Formula  Symmetry  Case  Functional  Remark  Cu 2p core-level binding energy shift from the defect-free crystal [eV]  Initial-state Cu 2p binding-energy shift with respect to the pristine crystal [eV]  Core-hole screening component of the copper 2p XPS chemical shift vs. the defect-free crystal [eV]
Cu2O  Pn-3m  N on O's site next to interstitial H, charge 0, atom: Cu with 1 N at 1.87 Å and 1 O at 1.88 Å, 1.9 Å from the defect  r2SCAN ΔSCF  such values missed their lab check, which had only other elements  0.14  0.13  0.01